Relaxed structures from a DFT study of SiH2I2 adsorbed on Si-terminated C54-TiSi2(111) precovered with 3.9 (Cp) per nm²

They can include metastable forms and reference structures, such as a clean host or a free molecule. Learned potentials proposed many of the starting structures, and made any amorphous part.

A slab (C35H37I2Si65Ti32), relaxed in rev-vdW-DF2 with the first 40 atoms held:
171
Lattice="13.9682 0 0 -5.9337 13.0041 0 0 0 27.5" pbc="T T F"
Si 10.981 0.555 6
Si 1.509 2.181 6
Si 6.006 3.806 6
Si 10.502 5.432 6
Si 1.03 7.057 6
Si 5.526 8.683 6
Si -3.946 10.308 6
Si 0.551 11.934 6
Si 8.08 1.548 6.934
Si -1.392 3.174 6.934
Si 3.104 4.799 6.934
Si 7.601 6.425 6.934
Si -1.871 8.05 6.934
Si 2.625 9.676 6.934
Si 7.122 11.301 6.934
Si -2.35 12.927 6.934
Ti 13.449 0.798 7.256
Ti 3.977 2.423 7.256
Ti 8.473 4.049 7.256
Ti -0.999 5.674 7.256
Ti 3.498 7.3 7.256
Ti 7.994 8.925 7.256
Ti -1.478 10.551 7.256
Ti 3.019 12.176 7.256
Ti 6.051 0.165 8.19
Ti 10.548 1.791 8.19
Ti 1.076 3.416 8.19
Ti 5.572 5.042 8.19
Ti 10.068 6.667 8.19
Ti 0.597 8.293 8.19
Ti 5.093 9.918 8.19
Ti -4.379 11.544 8.19
Si 1.948 1.04 8.512
Si 6.445 2.666 8.512
Si 10.941 4.291 8.512
Si 1.469 5.917 8.512
Si 5.965 7.542 8.512
Si -3.506 9.168 8.512
Si 0.99 10.793 8.512
Si 5.486 12.419 8.512
Si 3.513 3.715 9.437
Si 3.067 8.581 9.449
Si -1.928 11.842 9.449
Si 8.495 0.46 9.461
Si 12.965 2.084 9.451
Si 8.011 5.329 9.458
Si -1.459 6.966 9.453
Si 7.543 10.213 9.459
Si 4.337 1.286 9.712
Si -0.634 4.549 9.748
Si 3.871 6.167 9.714
Si 8.37 7.781 9.733
Si 3.395 11.045 9.734
Si 7.886 12.665 9.727
Si 8.844 2.924 9.754
Si -1.11 9.444 9.753
Si 5.923 3.938 10.532
Si 0.984 7.16 10.518
Si 10.898 0.646 10.58
Si 1.446 2.294 10.552
Si 10.467 5.544 10.591
Si 5.467 8.804 10.574
Si -3.998 10.42 10.6
Si 0.505 12.042 10.602
Ti 6.808 1.548 11.138
Ti 1.845 4.774 11.121
Ti -3.132 8.022 11.136
Ti 1.397 9.637 11.134
Ti -3.613 12.905 11.115
Ti 11.325 3.131 11.194
Ti 6.356 6.402 11.192
Ti 5.886 11.283 11.19
Ti 13.361 0.848 11.904
Ti 3.891 2.491 11.896
Ti 3.483 7.394 11.874
Ti 7.914 8.98 11.899
Ti 2.905 12.212 11.918
Ti 8.389 4.077 12.019
Ti -1.062 5.733 11.996
Ti -1.591 10.62 12.043
Si -0.703 8.272 12.138
Si 4.814 0.12 12.177
Si 9.304 1.68 12.224
Si -0.184 3.37 12.225
Si 4.279 5.022 12.203
Si 8.884 6.606 12.246
Si 3.872 9.874 12.25
Si 8.36 11.475 12.236
Si 1.207 6.961 12.847
Si 1.587 1.871 12.923
Si 6.029 3.537 12.95
Si 10.635 5.013 13.048
Si 11.09 0.228 13.11
Si 5.654 8.387 13.104
Si 0.656 11.605 13.101
Si -3.877 9.998 13.166
H 4.017 2.236 13.93
C 2.951 2.254 14.329
H -1.349 10.311 14.29
H -1.553 6.896 14.492
H 7.96 5.13 14.613
C -1.602 5.819 14.641
C -0.341 10.709 14.603
C 7.64 4.096 14.727
H 0.533 5.222 14.729
H 9.513 2.929 14.812
C -0.516 4.96 14.843
H 0.844 8.78 14.795
H 2.789 0.04 14.861
C 8.437 2.959 14.918
H 2.785 4.452 14.862
H 8.433 9.221 14.879
C 6.246 3.693 14.972
C 11.134 5.083 15.027
C 9.471 9.552 15.028
C 11.083 0.21 15.093
C 5.564 8.435 15.091
C 2.658 1.072 15.181
H 10.726 1.243 15.239
C 2.654 3.417 15.18
H 3.297 8.614 15.155
H 5.834 9.494 15.243
C 0.596 9.754 15.214
C 7.608 1.873 15.326
H 5.474 4.4 15.283
H -3.436 7.576 15.271
C 6.301 2.319 15.407
C -0.995 3.734 15.409
H 3.193 12.074 15.411
H -1.001 12.726 15.403
H 13.298 0.528 15.538
H 7.946 0.86 15.523
H 10.3 5.591 15.523
C 4.183 8.071 15.48
C -0.362 11.857 15.531
C 11.611 3.82 15.562
C -3.523 8.608 15.588
H -4.869 11.709 15.619
H 5.431 1.737 15.704
H -0.369 2.891 15.69
C 4.249 12.182 15.657
C 6.464 12.944 15.721
C 6.418 7.456 15.799
H 7.507 7.455 15.789
C -4.278 10.809 15.767
H 10.988 3.08 16.057
C 4.228 6.965 16.282
C 1.125 10.322 16.347
C 2.188 1.522 16.39
C 2.202 2.966 16.392
C 5.615 6.597 16.494
C -2.747 9.269 16.507
C 4.97 11.388 16.502
C 0.537 11.62 16.543
C 6.344 11.855 16.537
C -3.218 10.629 16.619
H 3.369 6.443 16.706
H -1.891 8.859 17.042
H 1.889 9.875 16.984
H 5.956 5.775 17.122
H 4.588 10.532 17.058
H 7.143 11.395 17.119
H 1.851 0.895 17.215
H 1.876 3.591 17.224
H -2.777 11.387 17.266
H 0.783 12.306 17.354
H 7.085 3.506 17.864
I 9.303 5.8 18.442
I 9.692 1.715 18.577
Si 8.194 3.642 18.845
H 7.7 3.644 20.246

A slab (C35H37I2Si65Ti32), relaxed in rev-vdW-DF2 with the first 40 atoms held:
171
Lattice="13.9682 0 0 -5.9337 13.0041 0 0 0 27.5" pbc="T T F"
Si 10.981 0.555 6
Si 1.509 2.181 6
Si 6.006 3.806 6
Si 10.502 5.432 6
Si 1.03 7.057 6
Si 5.526 8.683 6
Si -3.946 10.308 6
Si 0.551 11.934 6
Si 8.08 1.548 6.934
Si -1.392 3.174 6.934
Si 3.104 4.799 6.934
Si 7.601 6.425 6.934
Si -1.871 8.05 6.934
Si 2.625 9.676 6.934
Si 7.122 11.301 6.934
Si -2.35 12.927 6.934
Ti 13.449 0.798 7.256
Ti 3.977 2.423 7.256
Ti 8.473 4.049 7.256
Ti -0.999 5.674 7.256
Ti 3.498 7.3 7.256
Ti 7.994 8.925 7.256
Ti -1.478 10.551 7.256
Ti 3.019 12.176 7.256
Ti 6.051 0.165 8.19
Ti 10.548 1.791 8.19
Ti 1.076 3.416 8.19
Ti 5.572 5.042 8.19
Ti 10.068 6.667 8.19
Ti 0.597 8.293 8.19
Ti 5.093 9.918 8.19
Ti -4.379 11.544 8.19
Si 1.948 1.04 8.512
Si 6.445 2.666 8.512
Si 10.941 4.291 8.512
Si 1.469 5.917 8.512
Si 5.965 7.542 8.512
Si -3.506 9.168 8.512
Si 0.99 10.793 8.512
Si 5.486 12.419 8.512
Si 12.967 2.092 9.447
Si 3.519 3.708 9.444
Si -1.937 11.828 9.446
Si 8.478 0.456 9.452
Si 8.014 5.334 9.457
Si -1.454 6.964 9.456
Si 3.065 8.572 9.452
Si 7.534 10.22 9.459
Si 4.343 1.271 9.718
Si 8.838 2.926 9.74
Si 3.87 6.165 9.714
Si 8.372 7.786 9.735
Si -1.108 9.426 9.73
Si 3.38 11.038 9.722
Si -0.633 4.553 9.751
Si 7.883 12.683 9.771
Si 5.928 3.942 10.53
Si 0.96 7.164 10.522
Si 10.926 0.657 10.57
Si 1.465 2.297 10.55
Si 10.467 5.562 10.588
Si 5.459 8.793 10.579
Si -4.025 10.414 10.586
Si 0.454 12.04 10.614
Ti 6.803 1.548 11.125
Ti 1.85 4.778 11.125
Ti 1.382 9.648 11.126
Ti -3.599 12.894 11.143
Ti 11.32 3.144 11.176
Ti 6.359 6.405 11.193
Ti -3.116 8.037 11.152
Ti 5.874 11.27 11.184
Ti 3.921 2.486 11.891
Ti 3.485 7.385 11.878
Ti 7.915 8.974 11.899
Ti -1.627 10.646 11.898
Ti 2.836 12.2 11.897
Ti 8.412 4.084 12.007
Ti -1.058 5.774 11.992
Ti 13.363 0.838 12.062
Si 9.281 1.683 12.175
Si -0.169 3.398 12.202
Si 4.297 5.021 12.207
Si 8.888 6.611 12.249
Si -0.701 8.337 12.204
Si 3.858 9.866 12.243
Si 8.355 11.454 12.239
Si 4.852 0.087 12.265
Si 1.202 6.999 12.846
Si 1.643 1.898 12.921
Si 6.057 3.523 12.943
Si 10.966 0.122 12.994
Si 10.653 4.999 13.034
Si 5.659 8.417 13.124
Si -3.833 10.068 13.18
Si 0.647 11.561 13.202
H 4.051 2.415 13.895
C 2.994 2.287 14.321
H -1.673 7.003 14.416
H 12.947 1.832 14.467
H 8 5.14 14.639
C -1.639 5.941 14.65
C 12.676 0.806 14.709
C 7.714 4.093 14.726
H 9.621 2.981 14.785
H 2.588 4.458 14.835
H 1.518 8.93 14.797
H -0.807 10.287 14.804
H 3.214 0.096 14.897
C 8.543 2.976 14.884
H 0.523 5.536 14.882
H 10.139 7.512 14.921
C 11.297 0.365 14.979
C 6.332 3.643 14.954
C 11.136 5.13 15.009
C -0.507 5.2 14.978
C 0.178 10.746 14.981
H -5.288 12.81 15.014
C 5.489 8.356 15.114
C -4.253 9.708 15.13
H 8.62 9.696 15.068
C 7.597 12.773 15.083
C 2.961 1.105 15.221
C 2.629 3.428 15.186
H 3.268 7.861 15.159
H 10.51 1.061 15.278
C 7.746 1.852 15.253
C 6.426 2.255 15.34
H 5.544 4.315 15.302
H 5.434 9.445 15.279
C 1.296 9.853 15.327
H 8.104 0.835 15.405
C -3.577 8.439 15.426
H 10.262 5.6 15.477
C 4.273 7.599 15.483
H 5.569 1.633 15.589
C 11.68 3.936 15.635
C -0.915 3.977 15.596
C 6.815 11.711 15.633
C 5.48 12.068 15.594
C 6.586 7.656 15.818
H 7.633 7.953 15.805
H 4.629 11.478 15.933
H -0.236 3.221 15.984
C -3.633 10.683 16.046
H 7.21 10.781 16.035
C 0.246 11.832 15.973
H -0.483 12.635 16.049
H 11.091 3.153 16.106
H -3.938 11.719 16.149
C 4.631 6.544 16.274
C 2.383 2.956 16.447
C -2.591 8.665 16.352
C 2 10.41 16.362
C 2.58 1.523 16.468
C 6.063 6.587 16.488
H 3.957 5.794 16.689
H -1.877 7.933 16.729
C -2.636 10.056 16.743
H 2.897 9.991 16.821
C 1.349 11.637 16.764
H 6.63 5.876 17.087
H 2.438 0.886 17.341
H 2.073 3.555 17.303
H -1.964 10.523 17.462
H 1.687 12.293 17.566
H 7.359 3.444 17.802
I 9.946 1.655 18.609
I 9.55 5.72 18.558
Si 8.411 3.565 18.845
H 7.848 3.515 20.219

A slab (C35H37I2Si65Ti32), relaxed in rev-vdW-DF2 with the first 40 atoms held:
171
Lattice="13.9682 0 0 -5.9337 13.0041 0 0 0 27.5" pbc="T T F"
Si 10.981 0.555 6
Si 1.509 2.181 6
Si 6.006 3.806 6
Si 10.502 5.432 6
Si 1.03 7.057 6
Si 5.526 8.683 6
Si -3.946 10.308 6
Si 0.551 11.934 6
Si 8.08 1.548 6.934
Si -1.392 3.174 6.934
Si 3.104 4.799 6.934
Si 7.601 6.425 6.934
Si -1.871 8.05 6.934
Si 2.625 9.676 6.934
Si 7.122 11.301 6.934
Si -2.35 12.927 6.934
Ti 13.449 0.798 7.256
Ti 3.977 2.423 7.256
Ti 8.473 4.049 7.256
Ti -0.999 5.674 7.256
Ti 3.498 7.3 7.256
Ti 7.994 8.925 7.256
Ti -1.478 10.551 7.256
Ti 3.019 12.176 7.256
Ti 6.051 0.165 8.19
Ti 10.548 1.791 8.19
Ti 1.076 3.416 8.19
Ti 5.572 5.042 8.19
Ti 10.068 6.667 8.19
Ti 0.597 8.293 8.19
Ti 5.093 9.918 8.19
Ti -4.379 11.544 8.19
Si 1.948 1.04 8.512
Si 6.445 2.666 8.512
Si 10.941 4.291 8.512
Si 1.469 5.917 8.512
Si 5.965 7.542 8.512
Si -3.506 9.168 8.512
Si 0.99 10.793 8.512
Si 5.486 12.419 8.512
Si 8.492 0.447 9.445
Si 12.971 2.073 9.43
Si -1.437 6.962 9.435
Si 7.525 10.233 9.437
Si -1.962 11.834 9.441
Si 3.52 3.702 9.457
Si 8.02 5.34 9.475
Si 3.055 8.588 9.451
Si -0.632 4.53 9.715
Si 3.85 6.168 9.714
Si 8.33 7.837 9.704
Si -1.116 9.418 9.7
Si 3.389 11.041 9.73
Si 7.889 12.67 9.72
Si 4.338 1.29 9.76
Si 8.844 2.905 9.756
Si 5.995 3.941 10.55
Si 10.551 5.545 10.541
Si 10.87 0.639 10.586
Si 1.453 2.277 10.582
Si 0.977 7.18 10.559
Si 5.452 8.792 10.603
Si -4.038 10.389 10.606
Si 0.48 12.044 10.553
Ti 6.82 1.506 11.127
Ti 11.317 3.118 11.096
Ti 1.817 4.773 11.102
Ti -3.081 8.031 11.122
Ti 1.358 9.658 11.115
Ti 6.315 6.416 11.154
Ti 5.855 11.26 11.171
Ti -3.615 12.883 11.173
Ti 13.289 0.848 11.879
Ti -0.997 5.712 11.945
Ti 3.485 7.388 11.907
Ti -1.578 10.582 11.861
Ti 2.926 12.24 11.924
Ti 3.827 2.458 12.025
Ti 8.468 4.101 12.028
Ti 7.888 8.987 11.971
Si 4.274 5.003 12.113
Si 8.817 6.617 12.1
Si 4.758 0.096 12.231
Si -0.182 3.309 12.161
Si -0.654 8.241 12.217
Si 3.801 9.877 12.224
Si 8.302 11.5 12.213
Si 9.325 1.712 12.28
Si 6.052 3.333 12.876
Si 10.692 5.052 12.899
Si 1.166 6.688 12.947
Si 0.585 11.586 12.914
Si 1.5 1.729 13.033
Si 11.073 0.178 13.115
Si 5.6 8.569 13.248
Si -3.792 10.404 13.194
H 8.643 4.475 13.984
H -0.91 5.456 14.028
H 2.904 12.107 14.04
H 3.29 3.756 14.214
C -1.987 5.328 14.371
C 1.817 12.08 14.363
Si 7.146 4.558 14.451
I 8.824 7.942 14.482
H 2.716 8.009 14.509
C 3.139 2.758 14.618
H 6.599 5.927 14.597
H 11.976 3.063 14.728
C 2.032 7.156 14.677
H 13.71 0.214 14.796
H 7.447 1.28 14.762
H 5.667 11.596 14.829
H -3.357 11.977 14.856
C 1.807 2.238 14.992
H 3.633 5.592 14.998
H 1.697 9.894 15.005
C 5.577 12.682 14.996
C 7.298 0.259 15.107
H 5.176 2.033 15.112
C 11.76 4.056 15.119
H -2.296 7.453 15.097
C -3.565 10.919 15.096
C 4.098 1.92 15.188
H 0.964 2.917 15.166
C 1.466 10.928 15.237
C 2.654 5.965 15.288
C -2.394 6.392 15.307
H 0.109 8.212 15.336
C 5.617 8.919 15.258
H 6.498 9.586 15.287
H -1.415 10.184 15.264
H 3.949 10.47 15.259
C 12.784 0.349 15.354
C 0.817 7.401 15.503
C 4.359 9.567 15.696
C -2.411 10.212 15.706
C 2.069 1.121 15.869
C 3.435 0.919 15.952
H 8.305 11.153 15.955
C 10.568 0.091 16.051
C -4.664 10.73 16.062
H 6.61 7.102 16.235
C 5.752 7.764 16.189
H 3.61 12.748 16.156
C 11.21 4.374 16.331
C 1.856 5.516 16.301
C 0.783 12.851 16.278
H 1.312 0.519 16.365
C 0.718 6.398 16.428
C 0.832 11.414 16.352
H 3.925 0.114 16.496
C 12.577 1.124 16.46
C 11.103 5.809 16.451
C 3.812 8.854 16.723
I 7.41 3.768 16.815
C 11.207 0.956 16.893
H -0.66 1.771 16.945
H 2.052 4.649 16.933
C -2.813 9.646 16.881
H 6.288 0.503 17.035
C 4.679 7.736 17.029
H 10.887 3.659 17.084
H -0.101 6.269 17.134
C -4.208 9.972 17.107
H 2.875 9.08 17.231
H 0.421 10.812 17.162
H 10.699 6.338 17.314
H -2.196 9.04 17.546
H 10.763 1.427 17.77
H 4.506 7.003 17.816
H 9.171 9.652 17.966

A slab (C35H37I2Si65Ti32), relaxed in rev-vdW-DF2 with the first 40 atoms held:
171
Lattice="13.9682 0 0 -5.9337 13.0041 0 0 0 27.5" pbc="T T F"
Si 10.981 0.555 6
Si 1.509 2.181 6
Si 6.006 3.806 6
Si 10.502 5.432 6
Si 1.03 7.057 6
Si 5.526 8.683 6
Si -3.946 10.308 6
Si 0.551 11.934 6
Si 8.08 1.548 6.934
Si -1.392 3.174 6.934
Si 3.104 4.799 6.934
Si 7.601 6.425 6.934
Si -1.871 8.05 6.934
Si 2.625 9.676 6.934
Si 7.122 11.301 6.934
Si -2.35 12.927 6.934
Ti 13.449 0.798 7.256
Ti 3.977 2.423 7.256
Ti 8.473 4.049 7.256
Ti -0.999 5.674 7.256
Ti 3.498 7.3 7.256
Ti 7.994 8.925 7.256
Ti -1.478 10.551 7.256
Ti 3.019 12.176 7.256
Ti 6.051 0.165 8.19
Ti 10.548 1.791 8.19
Ti 1.076 3.416 8.19
Ti 5.572 5.042 8.19
Ti 10.068 6.667 8.19
Ti 0.597 8.293 8.19
Ti 5.093 9.918 8.19
Ti -4.379 11.544 8.19
Si 1.948 1.04 8.512
Si 6.445 2.666 8.512
Si 10.941 4.291 8.512
Si 1.469 5.917 8.512
Si 5.965 7.542 8.512
Si -3.506 9.168 8.512
Si 0.99 10.793 8.512
Si 5.486 12.419 8.512
Si 3.513 3.714 9.438
Si 3.067 8.581 9.449
Si -1.928 11.842 9.449
Si 8.495 0.459 9.461
Si 12.964 2.084 9.45
Si 8.011 5.329 9.458
Si -1.46 6.967 9.454
Si 7.543 10.212 9.459
Si 4.337 1.286 9.712
Si -0.634 4.55 9.748
Si 3.87 6.167 9.714
Si 8.369 7.78 9.733
Si 3.395 11.044 9.733
Si 7.885 12.665 9.726
Si 8.845 2.924 9.755
Si -1.11 9.445 9.754
Si 5.923 3.937 10.532
Si 0.983 7.159 10.518
Si 10.897 0.647 10.579
Si 1.445 2.294 10.551
Si 10.468 5.545 10.594
Si 5.466 8.803 10.574
Si -3.998 10.421 10.599
Si 0.505 12.042 10.602
Ti 6.808 1.547 11.139
Ti 1.845 4.773 11.122
Ti -3.133 8.023 11.136
Ti 1.397 9.636 11.134
Ti -3.614 12.905 11.114
Ti 11.325 3.131 11.193
Ti 6.355 6.401 11.191
Ti 5.883 11.283 11.186
Ti 13.36 0.85 11.902
Ti 3.891 2.49 11.897
Ti 3.482 7.392 11.874
Ti 7.911 8.98 11.898
Ti 2.905 12.211 11.918
Ti 8.39 4.075 12.02
Ti -1.064 5.732 11.997
Ti -1.592 10.619 12.043
Si -0.705 8.272 12.14
Si 4.814 0.119 12.175
Si 9.305 1.679 12.226
Si -0.185 3.371 12.225
Si 4.279 5.021 12.203
Si 8.884 6.605 12.244
Si 8.354 11.479 12.23
Si 3.873 9.873 12.253
Si 1.204 6.959 12.847
Si 1.586 1.873 12.921
Si 6.029 3.535 12.952
Si 11.089 0.22 13.105
Si 10.636 5.005 13.052
Si 5.653 8.38 13.104
Si 0.655 11.604 13.101
Si -3.884 10.012 13.164
H 4.016 2.225 13.927
C 2.951 2.241 14.327
H -1.352 10.31 14.29
H -1.566 6.892 14.506
H 7.98 5.116 14.619
C -1.605 5.813 14.648
C -0.343 10.707 14.603
C 7.65 4.084 14.734
H 0.534 5.228 14.731
H 2.793 0.026 14.848
H 9.512 2.9 14.828
C -0.514 4.96 14.844
H 0.841 8.778 14.794
C 8.436 2.941 14.93
H 2.786 4.437 14.872
H 8.381 9.323 14.874
C 6.252 3.694 14.972
C 11.136 5.068 15.032
C 9.445 9.557 15.021
C 11.11 0.196 15.086
H 10.348 7.498 15.074
C 5.558 8.42 15.09
C 2.664 1.055 15.177
H 10.773 1.234 15.242
C 2.658 3.401 15.187
H 3.288 8.564 15.152
H 5.811 9.483 15.24
C 0.593 9.751 15.213
C 7.596 1.862 15.332
H 5.487 4.408 15.284
C 6.293 2.319 15.406
C -0.985 3.728 15.406
H 3.21 12.087 15.435
H -1.003 12.723 15.405
H 13.338 0.481 15.493
H 7.925 0.846 15.529
H 10.304 5.569 15.535
C 4.183 8.037 15.482
C -3.613 8.503 15.479
C -0.362 11.856 15.53
C 11.621 3.805 15.559
H 5.416 1.744 15.699
H -0.352 2.888 15.684
C 4.271 12.179 15.662
C 6.499 12.909 15.69
C 6.427 7.458 15.802
H 7.516 7.472 15.79
C -4.184 10.735 15.836
H -4.708 11.686 15.776
H 11.002 3.061 16.053
C 4.245 6.939 16.293
C 1.125 10.319 16.345
C 2.204 1.499 16.391
C 2.216 2.943 16.4
C -2.757 9.034 16.412
C 5.637 6.593 16.506
C 4.995 11.372 16.492
C 0.538 11.618 16.541
C 6.378 11.818 16.503
C -3.117 10.414 16.637
H 3.394 6.409 16.722
H -1.921 8.519 16.886
H 1.89 9.873 16.98
H 5.992 5.78 17.138
H 4.611 10.52 17.053
H 7.179 11.344 17.07
H 1.876 0.868 17.217
H 1.895 3.564 17.237
H -2.599 11.088 17.318
H 0.784 12.304 17.352
H 7.067 3.441 17.881
I 9.274 5.745 18.441
I 9.691 1.668 18.577
Si 8.18 3.583 18.856
H 7.692 3.579 20.259
